Computed values

At the r²SCAN level, interstitial C at the coincidence interface of NiAl(110) with bcc Ta(110) (most favourable solute site, one atom per 0.70 nm² of interface, 2:3 surface-cell matching, twisted by 0°, Ta lattice strained 0.1% and 0.1%) (remark: an idealized interface, with no sites tried inside the Ta) shows a nearest Ta neighbor distance of the C solute of 2.07 Å, a Bader charge of the C solute of -1.81 e and a Voronoi cell volume of the C solute of 10.8 Å^3.